Calculated properties

W3Ta3PtAg [Pmmm]; DFT (r2SCAN); Debye temperature from elastic constants 276.2 K
CdMgSSe [Pmm2]; r²SCAN+rVV10; Debye temperature from elastic constants 232.7 K